r2SCAN gives a Ga atom (bonded to 4 O; 3.94 Å from the defect) at an O vacancy (charge +2; the missing O was bonded to 3 Ga; nearest metals Ga at 1.6 Å, Ga at 2.0 Å, Ga at 2.1 Å, Ga at 3.6 Å and Ga at 3.6 Å) in amorphous Ga$_2$O$_3$ (remark: not checked against measurements; a learned potential made the glass; includes a lasting rearrangement of the glass; without the cell's charged background, about 0.2 eV higher per unit of positive charge; with the core hole its sign may differ) an initial-state Ga 1s binding-energy shift (relative to its element's mean in the defect-free film) of 0.13 eV and an initial-state Ga 1s binding-energy shift (relative to the same atom without the defect) of -0.17 eV.

r2SCAN gives a Ga atom (bonded to 5 O; to 4 O without the defect; 2.50 Å from the defect) at interstitial H (charge +1; as a hydroxyl; nearest metals Ga at 2.3 Å, Zn at 2.4 Å, Ga at 2.5 Å, Ga at 2.5 Å and Zn at 2.6 Å) in amorphous Ga-Zn-O with Ga:Zn = 2:1 (remark: not checked against measurements; a learned potential made the glass; without the cell's charged background, about 0.2 eV higher per unit of positive charge; with the core hole its sign may differ) an initial-state Ga 1s binding-energy shift (relative to its element's mean in the defect-free film) of -0.23 eV and an initial-state Ga 1s binding-energy shift (relative to the same atom without the defect) of 0.09 eV.

r2SCAN gives a Ga atom (bonded to 5 O; 2.57 Å from the defect) at interstitial H (charge -1; as a hydroxyl; nearest metals Ga at 2.6 Å, Ga at 2.6 Å, Ga at 2.8 Å, Ga at 2.8 Å and In at 3.0 Å) in amorphous In-Ga-O with In:Ga = 1:5 (remark: not checked against measurements; a learned potential made the glass; the structure isn't a minimum in HSE06; metals trap two of the electrons, and in HSE06 such forms are almost never as stable as charge +1; includes a lasting rearrangement of the glass; without the cell's charged background, about 0.2 eV higher per unit of positive charge; with the core hole its sign may differ) an initial-state Ga 1s binding-energy shift (relative to its element's mean in the defect-free film) of -0.08 eV and an initial-state Ga 1s binding-energy shift (relative to the same atom without the defect) of 0.43 eV.